{"compound": "La,Ta-codoped polar orthorhombic Hf0.5Zr0.5O2 (Pca2₁) with 6.25% La and 6.25% Ta on the cation sites", "system": "stress-free, one quasi-random Hf14Zr14La2Ta2O64 cell, lowest unconstrained path found for polarization reversal in 32 formula units", "method": "r2SCAN+rVV10", "remark": "not checked against measurements", "switching barrier [meV per formula unit]": 34.3}